{"formula": "LaYAgCu", "sg": "No. 216", "case": "(110) surface plane, 12.7 Å thick film", "xc": "hybrid DFT (HSE06)", "remark": "doubtful: it includes the strain energy of another functional's geometry", "surface energy σ [J/m2]": 0.92}
{"formula": "NbPd₅Ag₂", "sg": "No. 139", "case": "Au replacing Pd (Au_Pd) (next to 4 Ag, 2 Nb and 6 Pd), sublattice concentration 1/20", "xc": "DFT (r2SCAN)", "DOS near E_F (about ±0.4 eV) [states/eV per atom]": 0.454}
{"formula": "Mn₃Co₃Si₂", "sg": "No. 160", "xc": "hybrid DFT (HSE06)", "remark": "doubtful: it includes the strain energy of another functional's geometry", "formation energy from the elements [eV atom⁻¹]": -0.26}
{"formula": "rhombohedral CaC₆", "case": "Zr replacing Ca (Zr_Ca), sublattice concentration 1/8", "xc": "hybrid DFT (HSE06)", "remark": "doubtful", "ΔE_sub [eV]": 1.02}
{"formula": "WTiSiC₃", "sg": "No. 156", "case": "Ge replacing C (Ge_C) (next to 1 Ti and 3 W), sublattice concentration 1/12", "xc": "hybrid DFT (HSE06)", "DOS near E_F (about ±0.4 eV) [states/eV per atom]": 0.246}
{"formula": "Pb₆SSe₃Te₂", "sg": "No. 99", "case": "neutral Se antisite on the Te site (Se_Te) (site 1 of 2), 24-atom cell, chemical potentials of the pure elements", "xc": "DFT (r2SCAN)", "energy of formation [eV]": -0.40}
{"formula": "Pd₅Ag₂Te", "sg": "No. 107", "case": "neutral Ag-site vacancy (V_Ag), 32-atom cell, chemical potentials of the pure elements", "xc": "PET-MAD-S 1.6 (machine-learned potential)", "energy of formation [eV]": 1.00}
{"formula": "MgHg2S3", "sg": "Cmc21", "xc": "DFT (r2SCAN)", "V/N [Å3/atom]": 24.9}